Computed values

At the BLYP level, BaFe12O19 (P63/mmc) shows a length of lattice vector a of 5.940 Å and a c-axis lattice parameter of 23.578 Å. Experiment gives it a = 5.89, c = 23.19 Å (magnetoplumbite).